[HISS] beta-trisilicon tetranitride, complex formed by a germanium-on-silicon substitution and a nitrogen vacancy defect, nitrogen site having 3 silicon neighbours, mean distance 1.73 Å, excess of spin-up over spin-down worth 0 μB at charge +3 and 1 μB at charge +2 (remark: one charge is never the lowest (negative U); such values missed their lab check): vertical photoluminescence energy for electron capture at charge +3 = 3.26 eV, optical ionization energy (vertical) for hole detrapping from charge +3 = 3.37 eV
[HISS] monoclinic HfO2 (space group P21/c), interstitial Co, net spin 1 μB at charge -2 and 0 μB at charge -3 (remark: one charge is never the lowest (negative U); may be a broken-symmetry spin state; the host also self-traps holes; such values missed their lab check): vertical luminescence energy for valence-band hole capture, initial defect charge -3 = 5.37 eV
[DD-r2SCAN] 4H-SiC (space group P63mc), Be on C's site, on the quasi-cubic site of C, net spin 0 μB at charge +4 and 1 μB at charge +3 (remark: it has rearranged away from the named sites; an unsure charge correction; such values missed their lab check): vertical photoluminescence energy for electron capture at charge +4 = 2.17 eV, E_abs for electron photoemission to the conduction band from q = +3 (vertical) = 3.25 eV, vertical luminescence energy for valence-band hole capture, initial defect charge +3 = 0.25 eV, optical ionization energy (vertical) for hole detrapping from charge +4 = 1.34 eV
[DD-r2SCAN] beta-Ga2O3 (space group C2/m), C on O's site, on the O site with 3 Ga neighbours at a mean 1.91 Å, net spin 1 μB at charge +3 and 0 μB at charge +2, in a metastable form at charge +2 (remark: it has rearranged away from the named sites; one charge is never the lowest (negative U); such values missed their lab check): vertical photoluminescence energy for electron capture at charge +3 = 0.39 eV, E_abs for electron photoemission to the conduction band from q = +2 (vertical) = 3.88 eV
[DD-r2SCAN] α-quartz silicon(IV) oxide (space group P3_221), phosphorus-on-oxygen substitution, net magnetization 1 μB (q = 0), 0 μB (q = -1) (remark: such values missed their lab check): vertical photoluminescence energy for electron capture at charge 0 = 2.81 eV, E_abs for electron photoemission to the conduction band from q = -1 (vertical) = 4.86 eV, vertical luminescence energy for valence-band hole capture, initial defect charge -1 = 5.72 eV, optical ionization energy (vertical) for hole detrapping from charge 0 = 7.77 eV
[HISS] cubic diindium trioxide, complex formed by an oxygen vacancy defect and interstitial hydrogen, N↑ − N↓ equivalent to 1 μB at q = +2 and 0 μB at q = +1, higher-lying local minimum at q = +1 (remark: one charge is never the lowest (negative U); the pair isn't bound at some charges; the host also self-traps holes; such values missed their lab check): vertical luminescence energy for valence-band hole capture, initial defect charge +1 = 2.29 eV
[HSE06] diamond cubic Si (space group Fd-3m), Sn on Si's site next to interstitial Si, net spin 1 μB at charge +1 and 0 μB at charge 0, in a metastable form at charge +1 (remark: one charge is never the lowest (negative U); it has rearranged away from the named sites; the pair isn't bound at some charges; such energies were too low in their lab check): vertical photoluminescence energy for electron capture at charge +1 = 0.22 eV, E_abs for electron photoemission to the conduction band from q = 0 (vertical) = 1.00 eV, vertical luminescence energy for valence-band hole capture, initial defect charge 0 = 0.14 eV, optical ionization energy (vertical) for hole detrapping from charge +1 = 0.92 eV
[HISS] hexagonal lanthanum sesquioxide (space group P-3m1), aluminum-on-lanthanum substitution, net magnetization 1 μB (q = +1), 0 μB (q = 0) (remark: such values missed their lab check): vertical photoluminescence energy for electron capture at charge +1 = 3.36 eV, E_abs for electron photoemission to the conduction band from q = 0 (vertical) = 5.79 eV
[r²SCAN] wurtzite GaN (space group P63mc), Au on Ga's site, net spin 2 μB at charge 0 and 1 μB at charge -1 (remark: such energies were too low in their lab check): vertical photoluminescence energy for electron capture at charge 0 = 0.81 eV, E_abs for electron photoemission to the conduction band from q = -1 (vertical) = 1.62 eV, vertical luminescence energy for valence-band hole capture, initial defect charge -1 = 0.75 eV, optical ionization energy (vertical) for hole detrapping from charge 0 = 1.55 eV
[r²SCAN] m-zirconium(IV) oxide, aluminum-on-zirconium substitution, net magnetization 1 μB (q = 0), 0 μB (q = -1) (remark: the same atoms are lower as another defect; such energies were too low in their lab check): vertical photoluminescence energy for electron capture at charge 0 = 2.80 eV
[HSE06] zinc-blende GaAs (space group F-43m), Cr on Ga's site, net spin 2 μB at charge +1 and 3 μB at charge 0 (remark: may be a broken-symmetry spin state; such energies were too low in their lab check): vertical photoluminescence energy for electron capture at charge +1 = 1.14 eV, optical ionization energy (vertical) for hole detrapping from charge +1 = 0.21 eV
[HSE06] indium gallium zinc oxide (InGaZnO4) (space group P2/m), gallium vacancy defect, no cation disorder, net spin moment 0 μB in charge state -1 and 1 μB in charge state -2, charge state -1 being a metastable configuration (remark: one charge is never the lowest (negative U); the same atoms are lower as another defect; a lower electronic state was found; such energies were too low in their lab check): vertical photoluminescence energy for electron capture at charge -1 = 2.13 eV, optical ionization energy (vertical) for hole detrapping from charge -1 = 0.89 eV
[HISS] α-aluminum(III) oxide (space group R-3c), gallium-on-aluminum substitution, net magnetization 1 μB (q = +1), 0 μB (q = 0) (remark: such values missed their lab check): vertical photoluminescence energy for electron capture at charge +1 = 7.03 eV, optical ionization energy (vertical) for hole detrapping from charge +1 = 2.42 eV
[HISS] wurtzite AlN (space group P63mc), Be on Al's site next to a vacancy of Al, net spin 1 μB at charge +1 and 0 μB at charge 0, in a metastable form at charge +1 (remark: the same atoms are lower as another defect; may be a broken-symmetry spin state; the spin is unsure; such values missed their lab check): vertical photoluminescence energy for electron capture at charge +1 = 4.32 eV, optical ionization energy (vertical) for hole detrapping from charge +1 = 2.30 eV